DFT results

| Compound | Space group | Functional | Optical index n | Optical birefringence |
|---|---|---|---|---|
| Be4Cu2SiO8 | P42/mcm | HSE06, on the structure from r2SCAN+U, of the electrons alone, at long wavelengths | 1.864 | 0.008 |